LiPdPt6 (111) in No. 225 by RPBE (remark: on the LiPt3 side of (111), next to Li and Pt) -> barrier to splitting adsorbed O2 in RPBE 0.27 eV, transition-state energy for splitting O2 in RPBE -0.60 eV, energy of O2's fragments side by side in RPBE -1.94 eV